First-principles data

vanadium carbide (V3C) (space group I-4, tetragonal) by r2SCAN, from the Fermi surface → ⟨ħω_p⟩ 2.01 eV
thorium osmium arsenide (Th5OsAs4) (space group P4/nmm, tetragonal) by r2SCAN, from the Fermi surface → ⟨ħω_p⟩ 3.23 eV